Simulation summary

DFT-LDA gives MgCa4 (space group I4/m) a DOS within ~0.2 eV of E_F of 1.229 states/eV per atom. r²SCAN predicts that RhB (space group I41md) has a DOS within ~0.2 eV of E_F of 0.325 states/eV per atom, a ⟨v_F⟩ of 3.353 10⁵ m/s, an unscreened plasma energy averaged over polarisation directions of 3.610 eV, an intraband plasma energy for polarisation parallel to the basal plane of 3.324 eV, a bare c-axis plasma frequency ω_p,c of 4.122 eV and a direction-averaged ρλ of 18.63 10⁻¹⁶ Ω m². SCAN predicts that AlGaNiZn (space group P4mm) has a DOS within ~0.2 eV of E_F of 0.283 states/eV per atom and a ⟨v_F⟩ of 7.736 10⁵ m/s. r²SCAN+D3(BJ) gives ZrTe2 (space group P63mc) a DOS within ~0.2 eV of E_F of 0.250 states/eV per atom. DFT-LDA predicts that Al7Cu (space group P4/mmm) (remark: doubtful) has a DOS within ~0.2 eV of E_F of 0.353 states/eV per atom. r²SCAN predicts that SrPdCu4 (space group P-6m2) has a DOS within ~0.2 eV of E_F of 0.281 states/eV per atom, an unscreened plasma energy averaged over polarisation directions of 4.853 eV, an intraband plasma energy for polarisation parallel to the basal plane of 4.789 eV, a bare c-axis plasma frequency ω_p,c of 4.977 eV, a direction-averaged ρλ of 15.80 10⁻¹⁶ Ω m² and a basal-plane ρλ of 16.45 10⁻¹⁶ Ω m². HSE predicts that Zn4PtIr2 (space group Cmmm) has a DOS within ~0.2 eV of E_F of 0.289 states/eV per atom. HSE12s gives GaTaY (space group P4/nmm) a DOS within ~0.2 eV of E_F of 0.388 states/eV per atom. HSE gives CuPd2Mg (space group Fm-3m) a DOS within ~0.2 eV of E_F of 0.129 states/eV per atom. AM05 gives HgAu2GeTe4 (space group I-42m) (in the unit cell of Au2HgSiTe4) a DOS within ~0.2 eV of E_F of 0.139 states/eV per atom. DFT-LDA predicts that AlV2 (space group Cmcm) (at a pressure of 3 GPa) has a DOS within ~0.2 eV of E_F of 0.908 states/eV per atom. GGA-PBEsol gives TiMoInC (space group P63mc) a DOS within ~0.2 eV of E_F of 0.403 states/eV per atom, a polycrystalline shear modulus in the Voigt-Reuss-Hill approximation of 109.0 GPa, a VRH Young's modulus of 268.6 GPa, a stiffness matrix element C11 of 317.4 GPa, a stiffness matrix element C12 of 85.93 GPa and a stiffness matrix element C13 of 102.5 GPa. r²SCAN gives Ta2NbC2 (space group R-3m) (in the unit cell of NbV2C2) a DOS within ~0.2 eV of E_F of 0.260 states/eV per atom. DFT-LDA gives ZrHfWO6 (space group P312) a DOS within ~0.2 eV of E_F of 0.735 states/eV per atom. HSE gives ordered Hf0.5Zr0.5Au (space group Pmmm) a DOS within ~0.2 eV of E_F of 0.773 states/eV per atom and a ⟨v_F⟩ of 5.868 10⁵ m/s. HSE gives TaB3 (space group C2/m) a DOS within ~0.2 eV of E_F of 0.133 states/eV per atom.